Simulation summary

We ran r2SCAN on MnCu4In3 (P3m1) (on the lattice of AgCu4In3) and found that its net moment is 0.52 μB/atom.

We ran r2SCAN on W7Co6 (R-3m) and found that its volume is 13.0 Å³/atom.

We ran LDA+SOC on beryllium dichloride (Ibam) (on the lattice of BeBr2) and found that its mean electron mass is 0.46 m_e.

When YUO4 (P4/mmm) (+2.4% biaxial strain in the (001) plane, other dimensions held) is calculated with MGGAC (remark: doubtful), the density of states within about 0.2 eV of the Fermi level is 0.157 states/eV per atom and the spin polarisation near the Fermi level is 100 %.

When PtPdNi6Si4 (Pm) is calculated with HSE06, the density of states within about 0.4 eV of the Fermi level is 0.250 states/eV per atom.

When MgTi4N5 (Immm) is calculated with PBEsol, the density of states within about 0.2 eV of the Fermi level is 0.313 states/eV per atom, the shear modulus (Hill average) is 199.8 GPa, the Young's modulus (Hill average) is 480.5 GPa, the Poisson's ratio (Hill average) is 0.202, the longitudinal speed of sound in a polycrystal is 10.28 km/s and the transverse speed of sound in a polycrystal is 6.278 km/s.

We ran HSE06 on Cd3HgS2Te2 (Pm) and found that its theoretical smallest direct gap is 0.620 eV.

We ran LDA on Zr3Ru2Pt (P4/mmm) (+2% biaxial strain in the (001) plane) and found that its density of states within about 0.2 eV of the Fermi level is 0.831 states/eV per atom.

We ran HSE06 on BaLuCuFeO5 (P4mm) (-0.75% uniaxial strain along [110]) (remark: not the ground state) and found that its net moment is 0.56 μB/atom.

When BaSiP2O8 (C2/m) (-2.4% biaxial strain in the (001) plane, other dimensions held) is calculated with PBEsol, the mean electron mass is 0.52 m_e.

We ran LDA on W2MoSiC4 (P3m1) (P3m1 order with 10% unlike pairs) (remark: doubtful: it includes the strain energy of another functional's geometry) and found that its energy of formation is 0.36 eV/atom.

We ran r2SCAN on InGa4Sb5 (Imm2) (remark: doubtful: the gap is so narrow that the bands may be inverted) and found that its hole mass (harmonic mean over directions) is 0.046 m_e.

We ran MS-PBEl on Mn3Al5 (Cmmm) and found that its net moment is 0.00 μB/atom.

When SiGe2C (P3m1) is calculated with rev-vdW-DF2, the energy of formation is 0.96 eV/atom.

We ran PBEsol on K3Ba6SbAs2O3 (C2/m) and found that its hole mass (harmonic mean over directions) is 0.186 m_e.

When Mg2Ge3 (C2/m) is calculated with LDA, the density of states within about 0.2 eV of the Fermi level is 0.440 states/eV per atom.

When Ti3Mo2 (R-3m) is calculated with LDA (remark: doubtful: it includes the strain energy of another functional's geometry), the energy of formation is -0.10 eV/atom.

When FeCu12In3 (P4/mmm) (+1.5% uniaxial strain along [100]) is calculated with HSE12s, the density of states within about 0.4 eV of the Fermi level is 0.244 states/eV per atom, the spin polarisation near the Fermi level is -8.35 % and the largest spin moment on one atom is 3.563 μB.

We ran HSE06 on Sc6SnGeO4 (C2/m) and found that its theoretical band gap is 0.00 eV.

We ran vdW-DF3-opt2 on Mg4RhAu (Cmmm) and found that its volume is 17.8 Å³/atom.

We ran SevenNet-l3i5 (machine-learned potential) on Mo2Cr3C2 (C2/m) (+2.4% uniaxial strain along [100], other dimensions held) and found that its energy relative to the unstrained cell is 7.479 meV/atom and its uniaxial stress, positive in tension is 9.184 GPa.

When La3InTe6 (R3m) is calculated with BLYP (remark: doubtful: it includes the strain energy of another functional's geometry), the energy of formation is -1.21 eV/atom.

When YLuAl2O6 (P-3m1) (+1% uniaxial strain along [1-100]) is calculated with r2SCAN, the hole mass (harmonic mean over directions) is 1.267 m_e, the energy relative to the unstrained cell is 0.576 meV/atom and the uniaxial stress, positive in tension is 1.857 GPa.

When Re4Fe2CoNi3 (P4mm) is calculated with MACE-MPA-0 (machine-learned potential), the volume is 12.7 Å³/atom.